## copper manganese aluminum telluride (Cu2MnAlTe4) (I-42m), T = 300 K
r²SCAN+rVV10 results
cubic anharmonic force as a percentage of the harmonic force at classical thermal displacements: 23
percent of heat-carrying phonon scattering due to four-phonon processes: 21
tunnelling contribution as a percentage of thermal conductivity: 1